## amorphous InGaZnO4 of low density (4.75 g/cm³), O atom (bonded to 2 Ga; to 1 In and 2 Ga without the defect; 1.55 Å from the defect) at interstitial H (charge -1; as a hydroxyl; nearest metals Ga at 2.3 Å, Zn at 2.5 Å, Ga at 2.7 Å, Ga at 2.8 Å and Zn at 3.0 Å)
LAK on r²SCAN geometries results
remark: such values missed their lab check; a learned potential made the glass; it may ionize in a larger cell; metals trap two of the electrons, and in HSE06 such forms are almost never as stable as charge +1; includes a lasting rearrangement of the glass
nuclear quadrupole coupling constant C_Q of ¹⁷O: -4.73 MHz